compound, method, remark, result
"CdSe(110) [F4̄3m] on MgF₂(101) [P4₂/mnm], coincidence cell 2", r2SCAN+rVV10 with HSE06 band edges, -, valence band offset ΔE_v (positive if lower in MgF₂) 4.53 eV; conduction band offset ΔE_c (positive if lower in MgF₂) -3.71 eV
Si₂CN₄(100) [Aea2] on PbTe(100) [Fm3̄m], r2SCAN+rVV10 with HSE06 band edges, -, valence band offset ΔE_v (positive if lower in PbTe) -1.81 eV; conduction band offset ΔE_c (positive if lower in PbTe) 3.58 eV
Bi₂OS₂(001) [P4/nmm] on Li₂O(111) [Fm3̄m], r2SCAN+rVV10 with HSE06 band edges, -, valence band offset ΔE_v (positive if lower in Li₂O) -0.136 eV; conduction band offset ΔE_c (positive if lower in Li₂O) -5.86 eV
RbLaO₂(101̄4) [R3̄m] on Ge(110) [Fd3̄m], r2SCAN+rVV10 with HSE06 band edges, -, valence band offset ΔE_v (positive if lower in Ge) -2.06 eV; conduction band offset ΔE_c (positive if lower in Ge) 2.02 eV
P41212 TeO2(110) on I41/a SrWO4(112), r2SCAN+rVV10 with HSE06 band edges, -, valence band offset ΔE_v (positive if lower in SrWO₄) 1.42 eV; conduction band offset ΔE_c (positive if lower in SrWO₄) -0.405 eV
F-43m ScPdSb(100) on P4/nmm NdOBr(001), r2SCAN+rVV10 with HSE06 band edges, 4f levels left out, valence band offset ΔE_v (positive if lower in NdOBr) 4.35 eV; conduction band offset ΔE_c (positive if lower in NdOBr) -0.743 eV
PbO(100) [Pbcm] on Ba₂MgWO₆(111) [Fm3̄m], r2SCAN+rVV10 with HSE06 band edges, -, valence band offset ΔE_v (positive if lower in Ba₂MgWO₆) 0.456 eV; conduction band offset ΔE_c (positive if lower in Ba₂MgWO₆) -0.933 eV
R-3m SrCN2(01-12) on P63mc GaN(11-20), r2SCAN+rVV10 with HSE06 band edges, -, valence band offset ΔE_v (positive if lower in GaN) -0.312 eV; conduction band offset ΔE_c (positive if lower in GaN) 0.897 eV
FeP₂(101) [Pnnm] on GaP(100) [F4̄3m], r2SCAN+rVV10 with HSE06 band edges, -, valence band offset ΔE_v (positive if lower in GaP) 0.293 eV; conduction band offset ΔE_c (positive if lower in GaP) -0.305 eV
Ba₂ZrS₄(001) [I4/mmm] on LaBO₃(101) [Pnma], r2SCAN+rVV10 with HSE06 band edges, -, valence band offset ΔE_v (positive if lower in LaBO₃) 1.96 eV; conduction band offset ΔE_c (positive if lower in LaBO₃) -3.41 eV
Pnma LaAsTe(001) on Pmn21 Cu2HgSiS4(010), r2SCAN+rVV10 with HSE06 band edges, -, valence band offset ΔE_v (positive if lower in Cu₂HgSiS₄) 0.931 eV; conduction band offset ΔE_c (positive if lower in Cu₂HgSiS₄) -0.254 eV
GeSe(100) [Pnma] on ZrCl₂(0001) [R3m], r2SCAN+rVV10 with HSE06 band edges, -, valence band offset ΔE_v (positive if lower in ZrCl₂) -0.420 eV; conduction band offset ΔE_c (positive if lower in ZrCl₂) -0.456 eV
"SnO₂(110) [P4₂/mnm] on HfGeO₄(112) [I4₁/a], coincidence cell 2", r2SCAN+rVV10 with HSE06 band edges, -, valence band offset ΔE_v (positive if lower in HfGeO₄) 0.418 eV; conduction band offset ΔE_c (positive if lower in HfGeO₄) -2.97 eV
ZrO₂(100) [P4₂/nmc] on GeS(001) [Pnma], r2SCAN+rVV10 with HSE06 band edges, -, valence band offset ΔE_v (positive if lower in GeS) -2.66 eV; conduction band offset ΔE_c (positive if lower in GeS) 1.35 eV
NaErS₂(101̄1) [R3̄m] on MoO₃(100) [Pnma], r2SCAN+rVV10 with HSE06 band edges, 4f levels left out, valence band offset ΔE_v (positive if lower in MoO₃) 2.64 eV; conduction band offset ΔE_c (positive if lower in MoO₃) 2.58 eV
BaTiO₃(100) [Amm2] on RuTe₂(100) [Pa3̄], r2SCAN+rVV10 with HSE06 band edges, -, valence band offset ΔE_v (positive if lower in RuTe₂) -1.51 eV; conduction band offset ΔE_c (positive if lower in RuTe₂) 1.30 eV
CaZn₂P₂(101̄1) [P3̄m1] on KBr(110) [Fm3̄m], r2SCAN+rVV10 with HSE06 band edges, -, valence band offset ΔE_v (positive if lower in KBr) 3.47 eV; conduction band offset ΔE_c (positive if lower in KBr) -0.552 eV
P-3m1 MgBr2(0001) on Fd-3m Si(111), r2SCAN+rVV10 with HSE06 band edges, -, valence band offset ΔE_v (positive if lower in Si) -2.85 eV; conduction band offset ΔE_c (positive if lower in Si) 1.49 eV
YPtSb(110) [F4̄3m] on KCl(100) [Fm3̄m], r2SCAN+rVV10 with HSE06 band edges, -, valence band offset ΔE_v (positive if lower in KCl) 4.99 eV; conduction band offset ΔE_c (positive if lower in KCl) -0.961 eV
Fm-3m CaO(100) on P-3m1 SrMg2Bi2(0001), r2SCAN+rVV10 with HSE06 band edges, -, valence band offset ΔE_v (positive if lower in SrMg₂Bi₂) -3.43 eV; conduction band offset ΔE_c (positive if lower in SrMg₂Bi₂) 1.32 eV
P-3m1 MgBr2(0001) on Cmcm BaPdS2(010), r2SCAN+rVV10 with HSE06 band edges, -, valence band offset ΔE_v (positive if lower in BaPdS₂) -3.72 eV; conduction band offset ΔE_c (positive if lower in BaPdS₂) 0.536 eV
"AgLaOS(001) [P4/nmm] on MgO(100) [Fm3̄m], coincidence cell 2", r2SCAN+rVV10 with HSE06 band edges, -, valence band offset ΔE_v (positive if lower in MgO) 2.10 eV; conduction band offset ΔE_c (positive if lower in MgO) -2.20 eV
"SrIn₂P₂(0001) [P6₃/mmc] on Ge₂Sb₂Te₅(0001) [P3̄m1], coincidence cell 2", r2SCAN+rVV10 with HSE06 band edges, -, valence band offset ΔE_v (positive if lower in Ge₂Sb₂Te₅) 0.120 eV; conduction band offset ΔE_c (positive if lower in Ge₂Sb₂Te₅) 0.789 eV
BeO₂H₂(001) [P2₁2₁2₁] on Ge(100) [Fd3̄m], r2SCAN+rVV10 with HSE06 band edges, -, valence band offset ΔE_v (positive if lower in Ge) -4.99 eV; conduction band offset ΔE_c (positive if lower in Ge) 1.95 eV
K₂HgO₂(001) [I4/mmm] on SrMoO₄(001) [I4₁/a], r2SCAN+rVV10 with HSE06 band edges, -, valence band offset ΔE_v (positive if lower in SrMoO₄) 2.11 eV; conduction band offset ΔE_c (positive if lower in SrMoO₄) 0.218 eV
InN(112̄0) [P6₃mc] on InGaN₂(100) [Pmc2₁] [wurtzite (11-20)], r2SCAN+rVV10 with HSE06 band edges, -, valence band offset ΔE_v (positive if lower in InGaN₂) 0.0675 eV; conduction band offset ΔE_c (positive if lower in InGaN₂) -0.842 eV
NaInS₂(101̄4) [R3̄m] on Ba₂ZnBi₂(011) [Ibam], r2SCAN+rVV10 with HSE06 band edges, -, valence band offset ΔE_v (positive if lower in Ba₂ZnBi₂) -3.08 eV; conduction band offset ΔE_c (positive if lower in Ba₂ZnBi₂) -0.307 eV
SrCaSn(100) [Pnma] on Ba₂HfS₄(001) [I4/mmm], r2SCAN+rVV10 with HSE06 band edges, -, valence band offset ΔE_v (positive if lower in Ba₂HfS₄) 2.41 eV; conduction band offset ΔE_c (positive if lower in Ba₂HfS₄) 1.41 eV
AlInN₂(010) [Pmc2₁] [wurtzite (10-10)] on Ag₃AsS₄(110) [Pmn2₁], r2SCAN+rVV10 with HSE06 band edges, -, valence band offset ΔE_v (positive if lower in Ag₃AsS₄) -0.177 eV; conduction band offset ΔE_c (positive if lower in Ag₃AsS₄) 0.750 eV
HfZrO₄(001) [P2₁] [ferroelectric hafnia (100)] on GeSb₂Te₄(0001) [R3̄m], r2SCAN+rVV10 with HSE06 band edges, -, valence band offset ΔE_v (positive if lower in GeSb₂Te₄) -4.04 eV; conduction band offset ΔE_c (positive if lower in GeSb₂Te₄) 1.45 eV
TiO₂(101) [I4₁/amd] on CaF₂(111) [Fm3̄m], r2SCAN+rVV10 with HSE06 band edges, -, valence band offset ΔE_v (positive if lower in CaF₂) 2.43 eV; conduction band offset ΔE_c (positive if lower in CaF₂) -3.47 eV
LaAlO₃(101̄4) [R3̄c] on InGaSb₂(100) [P4̄m2] [zincblende (110)], r2SCAN+rVV10 with HSE06 band edges, -, valence band offset ΔE_v (positive if lower in InGaSb₂) -3.82 eV; conduction band offset ΔE_c (positive if lower in InGaSb₂) 1.31 eV